First-principles data

## radium lead sulfide RaPbS2 (space group P2_1/c, monoclinic)
r2SCAN results
density ρ: 6.19 g/cm^3
E_compound − E_competing phases: -9 meV per atom
E_coh: 4.02 eV atom⁻¹

## BaZr4N6 (space group P2/c), interstitial He
revTPSS results
remark: in a cell of 22 atoms
binding energy of a single interstitial He atom: -0.15 eV
volume change on inserting one He atom: 0.9 Å^3

## thallium yttrium selenide TlYSe2 (space group P6_3/mmc, hexagonal)
HSE06+D3 results
theoretical direct gap E_g^dir: 2.85 eV
theoretical E_gap with SO coupling: 1.44 eV
density ρ: 6.81 g/cm^3
E_compound − E_competing phases: -41 meV per atom
measured: TlYSe2 (monoclinic): density 6.34 g/cm³ (X-ray)

## strontium tin telluride SrSnTe2 (space group R-3m, rhombohedral)
r2SCAN+rVV10 results
shear modulus μ: 24 GPa
Young's modulus (Y): 60 GPa

## lithium orthotitanate (space group Cmcm, orthorhombic)
HSE06 results
theoretical bandgap: 6.47 eV

## silver(I) telluride (space group P2_12_12_1, orthorhombic)
HSE06 results
theoretical direct gap E_g^dir: 0.52 eV

## Mg3In4 intermetallic (space group Cmmm, orthorhombic), (170) slab
r2SCAN+rVV10 results
workfunction: 3.85 eV

## (001) Si16C15N surface (space group Cm, monoclinic)
r2SCAN results
remark: may be polar
surface energy per unit area: 3.18 J m-2

## PbTiGe4O12 (space group P-31m, trigonal)
HSE06 results
theoretical E_gap with SO coupling: 2.89 eV

## SrNi2Zn3 intermetallic (space group P4/nmm, tetragonal)
r2SCAN+rVV10 results
shear modulus μ: 16 GPa
Young's modulus (Y): 42 GPa

## dihafnium silicide (space group I4/mcm, tetragonal), interstitial oxygen
r2SCAN results
binding energy of a single interstitial O atom: 4.21 eV
volume change on inserting one O atom: 8.2 Å^3
change in total magnetic moment of the cell on adding one O atom: 0.00 μB

## CaSi2O5 (space group P21/c)
r2SCAN+rVV10 results
total magnetic moment per atom: 0.00 Bohr magnetons per atom

## MgZnSnIrSbO8 (space group P2_12_12_1, orthorhombic)
HSE06 results
theoretical direct gap E_g^dir: 1.85 eV
density ρ: 6.76 g/cm^3
E_compound − E_competing phases: 77 meV per atom

## Ta32Se5S8 (space group Imm2, orthorhombic)
r2SCAN+rVV10 results
volume per atom: 17.8 Å³/atom

## orthorhombic germanium(IV) sulfide
r2SCAN+rVV10 results
shear modulus μ: 15 GPa
Young's modulus (Y): 36 GPa
measured: GeS2 (amorphous): shear modulus 8.9 GPa, Young's modulus 20 GPa

## Sr6LaCuNi4Te4O24 (space group P-1)
r2SCAN+U results
largest atomic magnetic moment: 1.71 μB
magnetization: 0.00 T
E(lowest non-FM order) − E(FM): -18 meV per magnetic atom

## Hf2Ni (space group I4/mcm), (100) surface, no spin
r2SCAN results
workfunction: 3.82 eV

## Sc2ZrCo intermetallic (space group Pnma, orthorhombic)
r2SCAN results
density ρ: 4.94 g/cm^3
E_compound − E_competing phases: 49 meV per atom
E_coh: 4.74 eV atom⁻¹
electronic density of states at the Fermi level N(E_F): 1.02 per eV per atom

## actinium tin germanide AcSnGe (space group Cmcm, orthorhombic), (131) slab
r2SCAN results
workfunction: 3.20 eV

## magnesium tungsten nitride MgWN2 (space group R3m, rhombohedral)
r2SCAN results
volume per atom: 9.8 Å³/atom

## lithium magnesium vanadium oxide LiMgVO4 (space group I-4, tetragonal)
PBE0 results
E_f: -2.54 eV atom⁻¹

## lanthanum yttrium aluminum bromide La2YAlBr3 (space group P4/mmm, tetragonal)
vdW-DF2 results
density ρ: 4.37 g/cm^3
electronic density of states at the Fermi level N(E_F): 0.31 per eV per atom

## cadmium zinc sulfide CdZnS2 (space group R32, rhombohedral)
HSE06 results
theoretical direct gap E_g^dir: 2.65 eV
theoretical E_gap with SO coupling: 2.64 eV

## lanthanum rhodium silicide La2Rh3Si (space group R-3m, rhombohedral)
r2SCAN results
total magnetic moment per atom: 0.00 Bohr magnetons per atom